NaCoPtO4 (space group Pnma) was studied in HSE, where its computed electronic band gap equals 2.68 eV.